Computed values

1. amorphous In-Ga-Zn oxide (In:Ga:Zn = 1:4:1), O atom (neighbours Ga at 1.84 Å (which has 4 O), Ga at 1.89 Å (4 O), Ga at 2.15 Å (3 O); 3.27 Å from the defect) at an O vacancy holding one H (charge -1; as H on metal; the missing O was bonded to 1 In and 2 Ga; nearest metals In at 1.7 Å, Ga at 1.9 Å, Ga at 1.9 Å, Ga at 3.2 Å and Ga at 3.6 Å): r²SCAN ΔSCF (remark: not checked against measurements; a learned potential made the glass; metals trap two of the electrons, and in HSE06 such forms are almost never as stable as charge +1; without the cell's charged background, about 0.2 eV higher per unit of positive charge) O 1s core-level binding energy shift relative to the O average in the defect-free film 0.01 eV